cobalt monoboride (CoB) (Pnma) (strained +4.5% in shear between [001] and [010]) was studied in r2SCAN, where its lowest ω<sub>opt</sub>(Γ) (< 0 if imaginary) equals 191.6 1/cm.
ScTiAuGa (P4mm) was studied in HSE12 (remark: without LO-TO splitting), where its top zone-centre optical mode equals 228 1/cm.
Within WC, MgScNO (P4/mmm) (-2.4% uniaxial strain along [001]) is found to have a computed smallest direct gap of 0.824 eV.
Within MS2, PbMg<sub>2</sub>SeTe<sub>2</sub> (Cm) is found to have a computed band gap of 1.56 eV.
Within BLYP, BaAgSi (P6<sub>3</sub>/mmc) is found to have an enthalpy of formation of -0.40 eV atom⁻¹.
NiCo<sub>2</sub>Pt (P4/mmm) was studied in PBEsol, where its enthalpy of formation equals -0.06 eV atom⁻¹.
Within SG4, Ti (P6/mmm) (-1.2% uniaxial strain along [1-100]) is found to have an average v<sub>F</sub> of 2.321 10⁵ m/s, a ΔE vs. the undeformed cell of 1.582 meV/atom and a uniaxial stress (tension positive) of -1.970 GPa.
Within r2SCAN, CuNiSb2 (P-3m1) is found to have a phonon-limited basal-plane resistivity at 300 K of 7.899 uOhm cm, a phonon-limited resistivity along the c axis at 300 K of 13.47 uOhm cm, an EPC constant λ of 0.307 and an average distance an electron travels between collisions at 300 K of 13.53 nm.